Computed values

## KFeCl4 (#14), (001)-oriented surface, 4.9 Å slab
DFT-r2SCAN results
E_vac − E_VBM: 7.64 eV

## AgRhAl4Cu4 (#83)
DFT-HSE06 results
calculated band-gap energy: 0.00 eV